{"compound": "4H-SiC", "system": "substitutional Be impurity at the Si site, 4H polytype, charge state 0, S = 1, hexagonal Si site, approximately Cs symmetry", "method": "r²SCAN on HSE06 geometries", "spin population summed over all Be atoms [electrons]": 0.10, "spin population summed over all C atoms [electrons]": 1.83, "spin population summed over all Si atoms [electrons]": 0.07}